Simulation summary

[HISS] sapphire (Al2O3), C_O–V_O, net spin 1 μB at charge +3 and 0 μB at charge +2 (remark: it has rearranged away from the named sites; one charge is never the lowest (negative U); such values missed their lab check): FWHM at 0 K of the luminescence from electron capture by a centre of charge +3 = 0.82 eV, emission bandwidth at 0 K for hole capture by a center of charge +2 = 0.78 eV